monoclinic Co₄Ga₂LaY₂ in #12 was studied in WC, where its net moment equals 0.30 μB per atom. Within rev-vdW-DF2, tetragonal CuO₄Pt in #109 is found to have a net moment of 0.09 μB per atom.